Calculated properties

crystal & symmetry & functional & result \\
\hline
HfRh$_2$Pd & P4/mmm & WC & volume 15 Å³ per atom \\
TiInSi & Cmcm & HSE12 & computed band gap 0.0 eV \\